Simulation summary

Compound	Symmetry	Method	Volume [A^3/atom]
GeSi4	R3m	SevenNet-0 (machine-learned potential)	21.0